DFT results

low-density a-InGaZnO4 model with ρ = 5.53 g·cm⁻³, O vacancy (charge +1; the missing O was bonded to 2 Ga and 2 Zn; nearest metals Zn at 1.8 Å, Ga at 2.1 Å, Ga at 2.4 Å, Zn at 2.6 Å and Ga at 3.1 Å) | LAK on r2SCAN geometries (remark: not checked against measurements; a learned potential made the glass; this form is never the stable one in HSE06) | rms width of the whole ESR spectrum from In, Ga and H hyperfine coupling: 57.1 mT | rms width of the whole ESR spectrum from In, Ga and H hyperfine coupling with the dominant nucleus omitted: 2.6 mT | spin participation ratio (as a fraction of a cell of about 170 atoms): 0.042